| compound | symmetry | case | theory | E_vac − EF [eV] |
|---|---|---|---|---|
| Al4 Co1 Ge2 Sc2 | I4/mmm | (100) facet, 4.0 Å thick film | HSE | 4.0 |
| Ba4 Ca1 Zn1 | P4/mmm | (110) facet, 8.7 Å thick film | GGA-PBEsol | 2.4 |